r2SCAN on HSE06 geometries gives the Si_Ga–O_As pair in cubic GaAs (charge +1, spin 1/2, about C1 symmetry, nucleus: As with 4 Ga at 2.44 to 2.45 Å, 2.45 Å from the atom with the most spin) (remark: this charge is never the stable one; the isotropic part lacks core polarization; in a test radical the isotropic part was over 25% off the all-electron value) a ⁷⁵As isotropic hyperfine coupling constant a_iso of 91.1 MHz and an axial hyperfine interaction parameter b for ⁷⁵As (where A∥ = a + 2b) of 21.1 MHz.